First-principles data

C2H8Cl2N4O2Zn [P-1] was studied in r2SCAN+rVV10 shifted to the HSE06 gap, where its refractive index extrapolated to infinite wavelength equals 1.63, its clamped-ion dielectric permittivity ε(∞) equals 2.65, its optical constant n at 589 nm equals 1.64, its birefringence Δn at long wavelengths equals 0.067, its birefringence at 589 nm equals 0.069 and its Abbe number equals 51. MgHfPtCu [F-43m, cubic] was studied in r2SCAN meta-GGA, where its mean Bader basin volume V_Bader of Mg equals 5.4 Å^3, its mean Bader basin volume V_Bader of Hf equals 13.7 Å^3, its mean Bader basin volume V_Bader of Pt equals 28.5 Å^3 and its mean Bader basin volume V_Bader of Cu equals 17.9 Å^3. Within r2SCAN meta-GGA, TiPd4Pt3 [Immm, orthorhombic] is found to have an average Bader charge of Ti of 1.68 e, an average Bader charge of Pd of -0.06 e and an average Bader charge of Pt of -0.48 e. Within r2SCAN meta-GGA, SrPt3Ge [Cmcm] is found to have a calculated energy gap including spin-orbit interaction of 0.00 eV. Sc5BiSb4 [Immm] was studied in r2SCAN+rVV10, where its lightness (L*) equals 73, its colour parameter a* equals 1, its CIE b* equals 0.00 and its C* value in CIELAB color space equals 1. Within r2SCAN meta-GGA, ScMnGa [P63/mmc, hexagonal] is found to have a net magnetic moment μ of 0.00 μB/atom. Within r2SCAN meta-GGA, K2Zr(NH2)6 [R-3c, rhombohedral] is found to have a minimum nitrogen–hydrogen bond distance d_min of 1.02 Å, a minimum zirconium–nitrogen bond distance d_min of 2.21 Å and a minimum potassium–nitrogen bond distance d_min of 3.00 Å. Rb12Au6O [R-3, rhombohedral] was studied in r2SCAN meta-GGA, where its number of 4p electrons per rubidium atom in filled states equals 6.0, its centre of gravity of the occupied Rb 4p states with respect to the Fermi energy equals -13.10 eV, its number of 5d electrons per gold atom in filled states equals 9.9, its centre of gravity of the occupied Au 5d states with respect to the Fermi energy equals -4.17 eV, its number of 2p electrons per oxygen atom in filled states equals 5.3 and its centre of gravity of the occupied O 2p states with respect to the Fermi energy equals -1.83 eV. KBiTe2O8 [C2/c, monoclinic] was studied in r2SCAN meta-GGA, where its calculated smallest direct gap equals 2.83 eV and its calculated energy gap including spin-orbit interaction equals 2.34 eV. SrGa2Ge2 [Pnma, orthorhombic] was studied in r2SCAN meta-GGA, where its average Bader charge of Sr equals 1.44 e, its average Bader charge of Ga equals 0.12 e and its average Bader charge of Ge equals -0.84 e. MgAu6Zn5 [Immm] was studied in r2SCAN meta-GGA, where its minimum gold–zinc bond distance d_min equals 2.71 Å and its minimum magnesium–gold bond distance d_min equals 2.79 Å. Within r2SCAN meta-GGA, V5W4Ru [P4/mmm, tetragonal] is found to have an elastic constant C11 of 432 GPa, an elastic constant C12 of 190 GPa, an elastic constant C13 of 172 GPa, an elastic constant C33 of 443 GPa, an elastic constant C44 of 68.0 GPa and an elastic constant C66 of 70.1 GPa. Cs2CeAg2Te4 [C2/m, monoclinic] was studied in r2SCAN+rVV10, where its electron mass parallel to the b-axis equals 9.5 mₑ. Within r2SCAN meta-GGA, Ca2Si [P63/mmc, hexagonal] is found to have a lightness (L*) of 77, a colour parameter a* of -3, a CIE b* of -1 and a C* value in CIELAB color space of 3. Within r2SCAN meta-GGA, La4AgAu3 [Pm] is found to have an ε″ (interband, 0.5 eV) of 78, an ε″ (interband, 0.75 eV) of 52, an ε″ (interband, 1 eV) of 42, an ε″ (interband, 1.25 eV) of 35, an ε″ (interband, 1.5 eV) of 22 and an ε″ (interband, 2 eV) of 13. SrCa2Ag4 [Immm, orthorhombic] was studied in r2SCAN meta-GGA, where its ε″ (interband, 3 eV) equals 3.2 and its ε″ (interband, 5 eV) equals 3.3.